- strontium lanthanum oxide SrLa2O4 in C2/m: HISS+SOC theoretical band gap Eg 4.14 eV
- Be2Nb intermetallic in P6/mmm: HISS electronic DOS in a window of about ±0.2 eV centered on the Fermi energy 0.258 states/eV per atom, ⟨vF⟩ 6.558 10⁵ m/s, Hill shear modulus 157.3 GPa, VRH Young's modulus 363.2 GPa, c11 349.6 GPa, c12 25.87 GPa
- ClCsLi2Se in I4mm: PBEsol static dielectric constant 8.6
- francium scandium fluoride Fr3ScF6 in I4/m: PBEsol static dielectric constant 11.1
- Br2S2Zr in C2/m: PET-OMat-S+D3(BJ) (machine-learned potential) (remark: without LO-TO splitting) highest Γ-point phonon frequency 534 cm-1
- ruthenium palladium nickel germanide RuPd2NiGe2 in P-4m2: MS2 electronic DOS in a window of about ±0.2 eV centered on the Fermi energy 0.719 states/eV per atom
- GePdS4 in P2/m, on the lattice of PdGeSe4: HSE06 theoretical lowest direct band-gap energy E_dir 1.546 eV
- iron trialuminide (FeAl3) in P42/mnm, on the lattice of FeIn3: MACE-MPA-0 (machine-learned potential) min. optical phonon freq. at Γ (imag. as negative) 47.16 cm-1